First-principles data

Co2NiZn8 (Immm) | DFT (r2SCAN) | formation energy: -0.03 eV per atom
AgBa6PtRh2 (R3) | DFT (r2SCAN) | formation energy: -0.31 eV per atom
Ag2Br8CeSn (P2/m) | r2SCAN+rVV10 | formation energy: -1.06 eV per atom
Au3SrZn2 (Cmcm) | DFT (r2SCAN) | formation energy: -0.55 eV per atom
CsCu2Sc3Te6 (C2/m) | r2SCAN+rVV10 | formation energy: -1.15 eV per atom
MnRuIrSn (F-43m) | DFT (r2SCAN) | formation energy: -0.29 eV per atom
BaIn6Sn2 (P4/mmm) | DFT (r2SCAN) | formation energy: -0.20 eV per atom
RhRu2Ti3 (P4/mmm) | DFT (r2SCAN) | formation energy: -0.82 eV per atom
Ge3S4Sr (Pm) | DFT (r2SCAN) | formation energy: -0.77 eV per atom
La8N4O3 (C2/m) | DFT (r2SCAN) | formation energy: -2.06 eV per atom
AlGaGeMg (R3m) | DFT (r2SCAN) | formation energy: -0.03 eV per atom
CY3Zn (Pm-3m) | DFT (r2SCAN) | formation energy: -0.35 eV per atom
C2Sc4SeSn (P-6m2) | DFT (r2SCAN) | formation energy: -1.08 eV per atom
In3PdSr (Pnma) | DFT (r2SCAN) | formation energy: -0.59 eV per atom
BaO10Pa4 (I4/mmm) | DFT (r2SCAN) | formation energy: -3.80 eV per atom
Y2MgNi (P4/mmm) | DFT (r2SCAN) | formation energy: -0.21 eV per atom